Computed values

Calculations on rhombohedral BaSiF6 (R-3m) with r2SCAN+rVV10 yield a net magnetic moment of 0.00 μB/atom.
With r²SCAN, we obtain for orthorhombic In2RuO6 (P2_12_12) a net magnetic moment of 0.22 μB/atom.
Calculations on orthorhombic NiS2 (Pnnm) with r²SCAN yield a net magnetic moment of 0.00 μB/atom.
Calculations on rhombohedral BaRuF6 (R-3) with r²SCAN (remark: the magnetic order is undecided) yield a net magnetic moment of 0.25 μB/atom.
Calculations on tetragonal LiFe3PdGa3Al2 (P4/nmm) with GGA-PBEsol (remark: the magnetic order is undecided) yield a net magnetic moment of 0.14 μB/atom.
Calculations on orthorhombic YMnC (Pnma) with GGA-PBEsol yield a net magnetic moment of 0.00 μB/atom.
With r²SCAN, we obtain for monoclinic Er2LuC2 (P2_1/m) (remark: 4f moments left out; the magnetic order is undecided) a net magnetic moment of 0.20 μB/atom.
With r2SCAN+U, we obtain for monoclinic CuNi2CrO6 (P2_1/m) a net magnetic moment of 0.10 μB/atom.
Calculations on monoclinic NbMoSn2 (P2_1) with r²SCAN yield a net magnetic moment of 0.00 μB/atom.
Calculations on orthorhombic MnAuF3 (Pmma) with r2SCAN+U yield a net magnetic moment of 0.00 μB/atom.
Calculations on monoclinic TcNiSi2 (C2) with r²SCAN yield a net magnetic moment of 0.00 μB/atom.
Calculations on orthorhombic AgFeSeO4 (Imma) with r2SCAN+U+rVV10 yield a net magnetic moment of 0.00 μB/atom.